{"formula": "Y3AlHf2N4", "sg": "Cm", "xc": "r2SCAN+D3(BJ)", "mean interatomic distance between aluminum and its 3 nearest neighbouring atoms [Å]": 2.376, "mean interatomic distance between yttrium and its 3 nearest neighbouring atoms [Å]": 2.428}
{"formula": "Al3Ca2GaLa2Si4", "sg": "Cm, monoclinic", "xc": "r²SCAN", "mean interatomic distance between aluminum and its 3 nearest neighbouring atoms [Å]": 2.421, "mean interatomic distance between gallium and its 3 nearest neighbouring atoms [Å]": 2.421}
{"formula": "AlAs2Ga2InN2", "sg": "Pm, monoclinic", "xc": "r²SCAN", "mean interatomic distance between aluminum and its 3 nearest neighbouring atoms [Å]": 1.992, "mean interatomic distance between indium and its 3 nearest neighbouring atoms [Å]": 2.222}
{"formula": "ordered Al0.25Ga0.75O", "sg": "P1, triclinic", "xc": "r²SCAN", "mean interatomic distance between aluminum and its 3 nearest neighbouring atoms [Å]": 1.778}
{"formula": "AlGe2La2Pt", "sg": "Pc, monoclinic", "xc": "r²SCAN", "mean interatomic distance between aluminum and its 3 nearest neighbouring atoms [Å]": 2.493, "mean interatomic distance between platinum and its 3 nearest neighbouring atoms [Å]": 2.510}